Computed values

SiMe3(NMe2) adsorbed on Si(111), with one F on each top Si atom (coverage 0.87 per nm², intact) was studied in RPBE-D3//r²SCAN+rVV10 (remark: not checked against measurements; the gap nearly closes, so it's sensitive to the cell and method; an idealized termination), where its adsorption energy (negative if bound) equals -0.37 eV.

NO on the α-cristobalite SiO$_{2}$(101) facet with 4.9 F atoms per nm² (coverage 0.61 per nm², intact) was studied in rev-vdW-DF2//r²SCAN+rVV10 (remark: not checked against measurements), where its adsorption energy (negative if bound) equals -0.14 eV.

adsorbed PF$_{3}$ on the Mo–Si-terminated t-MoSi$_{2}$(110) surface (t = tetragonal) was studied in r²SCAN+rVV10//rev-vdW-DF2 (remark: the same calculation in rev-vdW-DF2 missed its lab check), where its adsorption energy (negative if bound) equals -2.00 eV and its formation energy (against HF(g), PH3(g) and H2(g)) equals -3.39 eV.

Within r²SCAN+rVV10, (1,5-cyclooctadiene)(ethylcyclopentadienyl)iridium adsorbed on bare Ir(111) (coverage 0.63 per nm², intact) (remark: this method missed its lab check; partly dissociated, with a bond stretched by over 18%) is found to have an adsorption energy (negative if bound) of -1.78 eV.

BCl$_{3}$ adsorption on the bare tetragonal-phase SrTiO$_{3}$(001) slab, TiO$_{2}$ termination (coverage 0.83 per nm², intact) was studied in RPBE-D3//r²SCAN+rVV10 (remark: not checked against measurements; the real surface's reconstruction is left out), where its adsorption energy (negative if bound) equals -2.05 eV.

Within RPBE//rev-vdW-DF2, PF$_{3}$ on Al-terminated NiAl(100) (remark: the same calculation in rev-vdW-DF2 missed its lab check) is found to have an adsorption energy (negative if bound) of -1.61 eV and a formation energy (against HF(g), PH3(g) and H2(g)) of -2.63 eV.

Within r²SCAN+rVV10//rev-vdW-DF2, Ti(CH3CH(CH3)O)4 adsorbed on Si-terminated C54-TiSi2(111) precovered with 2.8 CH3CH(CH3)O per nm² (1.82 nm² cell) (remark: the same calculation in rev-vdW-DF2 missed its lab check on clean surfaces; the surface itself rearranges; the search may have missed a lower arrangement of the layer) is found to have an adsorption energy (negative if bound) of -1.05 eV.

Within rev-vdW-DF2, Ru/Si-terminated CsCl-type RuSi(110) precovered with 14.4 Si per nm², with Si$_{3}$H$_{8}$ adsorbed (0.97 nm² cell) (remark: this method missed its lab check on clean surfaces) is found to have an adsorption energy (negative if bound) of -0.54 eV.

Within ωB97M-V//r²SCAN+rVV10, the N$_{2}$/monoclinic HfO$_{2}$(001) adsorption system, bare surface (coverage 0.95 per nm², intact) (remark: the surface is metastable, as it has a lower form) is found to have an adsorption energy (negative if bound) of -0.38 eV.

SiH$_{2}$I$_{2}$ adsorbed on the Si-terminated NbSi$_{2}$(10-12) surface pre-covered by 9.1 Cl nm⁻² (1.53 nm² cell) was studied in r²SCAN+rVV10//rev-vdW-DF2 (remark: the same calculation in rev-vdW-DF2 missed its lab check on clean surfaces; the surface itself rearranges; the layer rearranges into a lower form than its reference; it may split as it lands; the layer has a lower arrangement that the search missed; the search may have missed a lower arrangement of the layer; may include a further rebuilding of the surface), where its adsorption energy (negative if bound) equals -0.39 eV.

Within rev-vdW-DF2, AlCpCl2 adsorbed on Al/Ru-terminated RuAl(110) (remark: this method missed its lab check; an adsorbate's ring lies on the surface, and has nearly left its metal) is found to have an adsorption energy (negative if bound) of -3.45 eV and a formation energy (against Al(s), CH4(g), HCl(g) and H2(g)) of 0.20 eV.

MeOH adsorbed on GaN(0001), with H on three in four of the top Ga atoms (coverage 0.95 per nm², intact) was studied in HSE06-D3//r²SCAN+rVV10 (remark: not checked against measurements; the slab has an unscreened polarization field), where its adsorption energy (negative if bound) equals -1.50 eV.

Within RPBE//rev-vdW-DF2, SiH3CH3 adsorbed on Si-terminated Mo5Si3(110) (remark: the same calculation in rev-vdW-DF2 missed its lab check; some starts fell apart, so it may be short-lived) is found to have an adsorption energy (negative if bound) of -0.49 eV and a formation energy (against CH4(g), SiH4(g) and H2(g)) of -0.17 eV.

Si2H6 adsorbed on bare rutile TiO2(110) (coverage 0.87 per nm², intact) was studied in ωB97M-V//r²SCAN+rVV10 (remark: not checked against measurements; depends on the slab's thickness; at best metastable, as a reacted form is lower in r2SCAN+rVV10), where its adsorption energy (negative if bound) equals -0.71 eV.

Within rev-vdW-DF2, atomic I adsorbed on Si-terminated tetragonal WSi2(112) precovered with 12.9 O per nm² (1.24 nm² cell) (remark: this method missed its lab check on clean surfaces; the surface itself rearranges; may include a further rebuilding of the surface) is found to have an adsorption energy (negative if bound) of -2.17 eV and a change in adsorption energy from the clean surface (positive if weaker) of 0.58 eV.

Within optB88-vdW//rev-vdW-DF2, CH$_{3}$CH$_{2}$I on the hfac-covered Ru(0001) surface (1.3 hfac nm⁻²) (1.59 nm² cell, hfac: hexafluoroacetylacetonate) (remark: the same calculation in rev-vdW-DF2 missed its lab check on clean surfaces) is found to have an adsorption energy (negative if bound) of -1.76 eV.

SiH3(NMe2) adsorbed on β-Si3N4(0001) with 6.0 Cl and 6.0 NH per nm² (coverage 0.67 per nm², intact) was studied in rev-vdW-DF2//r²SCAN+rVV10 (remark: not checked against measurements), where its adsorption energy (negative if bound) equals -0.30 eV.

CH3C(CH2)CH3 adsorbed on Al-terminated D023-ZrAl3(110) was studied in optB88-vdW//rev-vdW-DF2 (remark: the same calculation in rev-vdW-DF2 missed its lab check), where its adsorption energy (negative if bound) equals -0.96 eV and its formation energy (against CH4(g) and H2(g)) equals 2.31 eV.

SiH3(NMe2) adsorbed on AlN(0001), with OH on three in four of the top Al atoms and H2O on the rest (coverage 1.00 per nm², intact) was studied in HSE06-D3//r²SCAN+rVV10 (remark: not checked against measurements; the slab has an unscreened polarization field; the surface is metastable, as it has a lower form; at best metastable, as a reacted form is lower in r2SCAN+rVV10), where its adsorption energy (negative if bound) equals -0.58 eV.

CH3OH adsorbed on Al/Cu-terminated θ-CuAl2(101) was studied in r²SCAN+rVV10//rev-vdW-DF2 (remark: the same calculation in rev-vdW-DF2 missed its lab check), where its adsorption energy (negative if bound) equals -0.84 eV and its formation energy (against CH4(g), H2O(g) and H2(g)) equals 0.44 eV.

SiH$_{4}$ adsorbate on Co/Si-terminated CoSi(100) with a preadsorbed iPr-dad density of 0.6 nm⁻² (1.56 nm² cell, iPr-dad: 1,4-diisopropyl-1,4-diazabutadiene) was studied in RPBE//rev-vdW-DF2 (remark: the same calculation in rev-vdW-DF2 missed its lab check on clean surfaces; an adsorbed state may be short-lived), where its adsorption energy (negative if bound) equals -0.59 eV.

Within RPBE//rev-vdW-DF2, MoO$_{2}$I$_{2}$ on Mo(321) with 16.2 preadsorbed B atoms per nm² (1.11 nm² cell) (remark: the same calculation in rev-vdW-DF2 missed its lab check on clean surfaces; it may split as it lands; the search may have missed a lower arrangement of the layer) is found to have an adsorption energy (negative if bound) of -1.51 eV.

pyridine adsorbed on hydroxylated α-Al2O3(0001), with 5.1 terminal OH and 5.1 bridging OH per nm² (coverage 0.73 per nm², intact) was studied in RPBE-D3//r²SCAN+rVV10 (remark: not checked against measurements; a bond of the surface opens), where its adsorption energy (negative if bound) equals -1.21 eV.

MoCl$_{5}$ adsorbed on the bare (111) facet of Pd (coverage 0.95 per nm², intact) was studied in rev-vdW-DF2 (remark: the same calculation in r2SCAN+rVV10 missed its lab check), where its adsorption energy (negative if bound) equals -3.33 eV.

Within RPBE//rev-vdW-DF2, Ni(PF$_{3}$)$_{4}$(ads) on (Ni,Si)-terminated NiSi(111) with preadsorbed Ni (7.8 nm⁻²) (1.54 nm² cell) (remark: the same calculation in rev-vdW-DF2 missed its lab check on clean surfaces; an adsorbed state may be short-lived) is found to have an adsorption energy (negative if bound) of 0.87 eV.

Within r²SCAN+rVV10//rev-vdW-DF2, SiCl$_{4}$ adsorbed at 3.4 acac nm⁻² precoverage on the Si-terminated CoSi$_{2}$(111) surface (1.49 nm² cell, acac: acetylacetonate) (remark: the same calculation in rev-vdW-DF2 missed its lab check on clean surfaces; the surface itself rearranges; the layer rearranges into a lower form than its reference; the layer has a lower arrangement that the search missed) is found to have an adsorption energy (negative if bound) of -0.36 eV.

Within optB88-vdW//rev-vdW-DF2, TaI$_{5}$ adsorbed on the Si-terminated TaSi$_{2}$(10-12) surface pre-covered by 13.8 H nm⁻² (1.53 nm² cell) (remark: the same calculation in rev-vdW-DF2 missed its lab check on clean surfaces) is found to have an adsorption energy (negative if bound) of -1.46 eV.

PtF$_{3}$ on the Si-terminated PtSi(011) surface (axes b < a < c) with a precoverage of 12.7 Pt per nm² (1.58 nm² cell) was studied in r²SCAN+rVV10//rev-vdW-DF2 (remark: the same calculation in rev-vdW-DF2 missed its lab check on clean surfaces; the surface itself rearranges; a bond is so stretched that an adsorbate may be little more than its pieces; the layer rearranges into a lower form than its reference; an adsorbed state may be short-lived; the layer has a lower arrangement that the search missed; the layer is metastable), where its adsorption energy (negative if bound) equals -4.49 eV.

Within RPBE//rev-vdW-DF2, Si2H6 adsorbed on Si-terminated MnP-type RhSi(011) (axes b < a < c) precovered with 4.4 CH2CHCH2 per nm² (1.58 nm² cell) (remark: the same calculation in rev-vdW-DF2 missed its lab check on clean surfaces; an adsorbed state may be short-lived) is found to have an adsorption energy (negative if bound) of 0.17 eV.

Within r²SCAN+rVV10//rev-vdW-DF2, SiFI₃(ads) on HfSi(210) (Si-term., b < c < a) (remark: the same calculation in rev-vdW-DF2 missed its lab check; an adsorbate has partly split; some starts fell apart, so it may be short-lived) is found to have an adsorption energy (negative if bound) of -2.62 eV and a formation energy (against HF(g), SiH4(g), HI(g) and H2(g)) of -5.94 eV.

Within RPBE, NH2 adsorbed on bare Au(111) (coverage 0.86 per nm², intact) (remark: the same calculation in r2SCAN+rVV10 missed its lab check; the real surface's reconstruction is left out) is found to have an adsorption energy (negative if bound) of -1.32 eV.

trisilylamine adsorbed on a free monolayer of WSe2 (coverage 0.66 per nm², intact) was studied in rev-vdW-DF2//r²SCAN+rVV10 (remark: not checked against measurements), where its adsorption energy (negative if bound) equals -0.45 eV.